Calculated properties

* tetragonal Be2RuPt in P4/mmm, tetragonal, at a pressure of 2 GPa: r2SCAN+rVV10 volume 11 Å³/atom